1. antipolar o-HfO2 (010) film (Pbca, freestanding, 6 cation layers thick), clean slab, indexed to a 10.0 × 5.2 × 5.0 Å bulk cell: r²SCAN+rVV10 (remark: not checked against measurements) mean bond length of O bound to 2 cations (at the surface) 1.95 Å, mean Bader charge of O bound to 2 cations (at the surface) -1.21 e, mean bond length of O bound to 3 cations (at the surface) 2.08 Å, mean Bader charge of O bound to 3 cations (at the surface) -1.32 e, mean bond length of O bound to 4 cations (at the surface) 2.25 Å, mean Bader charge of O bound to 4 cations (at the surface) -1.37 e
2. substrate-free Hf0.5Zr0.5O2 film with a thickness of 8 cation layers, cut parallel to the (111) plane of the polar Pca21 crystal, spontaneous polarization along c, Hf/Zr/Hf/Zr plane sequence, bare slab: r²SCAN+rVV10 (remark: not checked against measurements) mean bond length of O bound to 2 cations (at the polarization's positive face) 2.05 Å, mean Bader charge of O bound to 2 cations (at the polarization's positive face) -1.31 e, mean bond length of O bound to 3 cations (at the polarization's positive face) 2.15 Å, mean Bader charge of O bound to 3 cations (at the polarization's positive face) -1.34 e, mean bond length of O bound to 4 cations (at the polarization's positive face) 2.18 Å, mean Bader charge of O bound to 4 cations (at the polarization's positive face) -1.35 e
3. substrate-free ZrO2 film with a thickness of 5 cation layers, cut parallel to the (111) plane of the polar Pca21 crystal, c as the polar axis, 1×2 slab, 1 O²⁻ removed from the negative side and placed on the positive side in each 92 Å² cell: r²SCAN+rVV10 (remark: not checked against measurements) mean bond length of O bound to 2 cations (at the polarization's negative face) 2.02 Å, mean Bader charge of O bound to 2 cations (at the polarization's negative face) -1.28 e, mean bond length of O bound to 3 cations (at the polarization's negative face) 2.17 Å, mean Bader charge of O bound to 3 cations (at the polarization's negative face) -1.34 e, mean bond length of O bound to 4 cations (at the polarization's negative face) 2.19 Å, mean Bader charge of O bound to 4 cations (at the polarization's negative face) -1.35 e